MgNi8 [I4/mmm] was studied in PBEsol+SOC, where its density of states N(E) averaged over approximately EF ± 0.2 eV equals 1.578 states/eV per atom, its largest on-site spin moment equals 0.495 Bohr magnetons and its magnitude of the largest atomic orbital magnetic moment equals 0.040 Bohr magnetons.

BiSc2Se [Pmmn] was studied in r2SCAN, where its density of states N(E) averaged over approximately EF ± 0.2 eV equals 0.478 states/eV per atom, its G_Hill equals 43.60 GPa, its Hill Young's modulus EH equals 109.1 GPa, its Hill-averaged Poisson ratio equals 0.251, its longitudinal acoustic velocity (polycrystalline average) equals 4.450 km s⁻¹ and its vt (polycrystal) equals 2.567 km s⁻¹.

Within rev-vdW-DF2, IrRh6In [P4/mmm] (+3% uniaxial strain along [001], other dimensions held) is found to have a density of states N(E) averaged over approximately EF ± 0.2 eV of 0.961 states/eV per atom.

Cu3MgS2TeSe [Pm] was studied in r2SCAN, where its density of states N(E) averaged over approximately EF ± 0.2 eV equals 0.716 states/eV per atom.

LiVNO [Pmmn] was studied in PBEsol, where its density of states N(E) averaged over approximately EF ± 0.2 eV equals 0.349 states/eV per atom, its G_Hill equals 131.9 GPa, its Hill Young's modulus EH equals 316.2 GPa, its Hill-averaged Poisson ratio equals 0.199, its longitudinal acoustic velocity (polycrystalline average) equals 8.898 km s⁻¹ and its vt (polycrystal) equals 5.456 km s⁻¹.

Within LDA, LaP [Pm-3m] is found to have a density of states N(E) averaged over approximately EF ± 0.2 eV of 0.452 states/eV per atom and an average Fermi velocity of 3.498 10⁵ m/s.

Within LDA, Mg3Ir4Fe [P4/mmm] is found to have a density of states N(E) averaged over approximately EF ± 0.2 eV of 0.666 states/eV per atom, a spin polarisation near the Fermi level of 36.44 % and a largest on-site spin moment of 2.460 Bohr magnetons.

NbTaSi3C5 [P3m1] (ε_[1-100] = -2%, uniaxial) was studied in HSE06, where its density of states N(E) averaged over approximately EF ± 0.2 eV equals 0.215 states/eV per atom.

Ba5AuZn4 [P4/mmm] was studied in AM05, where its density of states N(E) averaged over approximately EF ± 0.2 eV equals 0.803 states/eV per atom.

YCaB2S6 [R-3] (P = 2 GPa) was studied in PBEsol, where its density of states N(E) averaged over approximately EF ± 0.2 eV equals 0.677 states/eV per atom.

Within TM, Nb2Si3C5 [I-4m2] (-3.6% biaxial (001) strain at constant perpendicular cell length) is found to have a density of states N(E) averaged over approximately EF ± 0.2 eV of 0.253 states/eV per atom.

Mn2Sc [Fd-3m] was studied in vdW-DF-cx (remark: doubtful), where its density of states N(E) averaged over approximately EF ± 0.2 eV equals 1.300 states/eV per atom and its largest on-site spin moment equals 0.191 Bohr magnetons.

AlGa2Ni4Lu [R-3m] (under biaxial strain of -0.5% in the (10-10) plane) was studied in HSE06, where its density of states N(E) averaged over approximately EF ± 0.2 eV equals 0.342 states/eV per atom, its ΔE vs. the undeformed cell equals 0.421 meV per atom and its average in-plane stress (tensile positive) equals -0.914 GPa.

V2CSb [P6_3/mmc] (under biaxial strain of +1.5% in the (0001) plane) was studied in HISS+SOC, where its density of states N(E) averaged over approximately EF ± 0.2 eV equals 0.526 states/eV per atom.

TaZrSr2O6 [Fm-3m] (-1.5% strain along the [110] axis, no transverse cell relaxation) was studied in HSE06, where its density of states N(E) averaged over approximately EF ± 0.2 eV equals 0.173 states/eV per atom.

VNiSi3 [P2/m] was studied in HSE06 (remark: doubtful: the cell isn't fully relaxed), where its density of states N(E) averaged over approximately EF ± 0.2 eV equals 0.264 states/eV per atom, its spin polarisation near the Fermi level equals 20.25 % and its largest on-site spin moment equals 2.196 Bohr magnetons.

PbLa3N2 [I4/mmm] (in the La3SnN2 lattice) was studied in PBEsol, where its density of states N(E) averaged over approximately EF ± 0.2 eV equals 0.592 states/eV per atom.

PbW3 [Pm-3n] was studied in r2SCAN, where its density of states N(E) averaged over approximately EF ± 0.2 eV equals 0.567 states/eV per atom.

Within PBEsol, InAuCo [Imma] (remark: doubtful) is found to have a density of states N(E) averaged over approximately EF ± 0.2 eV of 0.915 states/eV per atom.

MoCu2Cl6 [R-3] was studied in TM, where its density of states N(E) averaged over approximately EF ± 0.2 eV equals 0.481 states/eV per atom, its spin polarisation near the Fermi level equals 99.89 % and its largest on-site spin moment equals 1.893 Bohr magnetons.

GaScHf6N [P3m1] was studied in r2SCAN-L, where its density of states N(E) averaged over approximately EF ± 0.2 eV equals 0.882 states/eV per atom.

Within vdW-DF, Zr3HfSb2P2 [P3m1] (under biaxial strain of -1.5% in the (10-10) plane) is found to have a density of states N(E) averaged over approximately EF ± 0.2 eV of 0.254 states/eV per atom.

Within HSE06, MnAu4Te4 [I-42m] is found to have a density of states N(E) averaged over approximately EF ± 0.2 eV of 0.367 states/eV per atom, a spin polarisation near the Fermi level of 17.70 % and a largest on-site spin moment of 4.538 Bohr magnetons.

In4Bi3Sb [I4mm] was studied in MS-B86bl, where its density of states N(E) averaged over approximately EF ± 0.2 eV equals 0.253 states/eV per atom.

ordered Ti0.5Hf0.5N [R-3m] (P = 2 GPa) was studied in TM, where its density of states N(E) averaged over approximately EF ± 0.2 eV equals 0.391 states/eV per atom and its average Fermi velocity equals 6.538 10⁵ m/s.

rock-salt hafnium mononitride [Fm-3m] (ε_[111] = +2.4%, uniaxial) was studied in WC, where its density of states N(E) averaged over approximately EF ± 0.2 eV equals 0.304 states/eV per atom, its average Fermi velocity equals 10.57 10⁵ m/s, its ΔE vs. the undeformed cell equals 6.455 meV per atom and its applied uniaxial stress (σ > 0 for tension) equals 7.644 GPa.

Mo3Ti [R-3m] was studied in rVV10, where its density of states N(E) averaged over approximately EF ± 0.2 eV equals 0.824 states/eV per atom and its average Fermi velocity equals 5.199 10⁵ m/s.

Within HSE06, Y3CoTe [P21/m] (+1.5% shear strain between [010] and [100]) (remark: doubtful: the cells may differ in a second way, such as a distortion that only some of them made, so their differences needn't come from the stated change) is found to have a density of states N(E) averaged over approximately EF ± 0.2 eV of 0.385 states/eV per atom, a ΔE vs. the undeformed cell of -1.862 meV per atom and a shearing stress (τ) of 0.050 GPa.

Within r2SCAN, a 2D sheet of ordered NbS1.5Te0.5 (+0.8% uniaxial strain along the shortest lattice vector) is found to have a density of states N(E) averaged over approximately EF ± 0.2 eV of 0.741 states/eV per atom, a ΔE vs. the undeformed cell of 0.417 meV per atom and a 2D uniaxial stress σ (positive in tension) of 0.632 N/m.

Within HSE06, Cu6NiCo [Cmmm] is found to have a density of states N(E) averaged over approximately EF ± 0.2 eV of 0.237 states/eV per atom, a spin polarisation near the Fermi level of -2.88 % and a largest on-site spin moment of 2.195 Bohr magnetons.

SnZnSe [P3m1] was studied in HSE06, where its density of states N(E) averaged over approximately EF ± 0.2 eV equals 0.314 states/eV per atom and its average Fermi velocity equals 8.727 10⁵ m/s.

Pt4Co2Fe3Mn [Pmm2] (in the MnFe3Co2Ni4 lattice) was studied in PBEsol (remark: doubtful: the cells may be in different spin or electronic states, so their differences needn't come from the stated change), where its density of states N(E) averaged over approximately EF ± 0.2 eV equals 1.138 states/eV per atom, its spin polarisation near the Fermi level equals 8.51 % and its largest on-site spin moment equals 1.962 Bohr magnetons.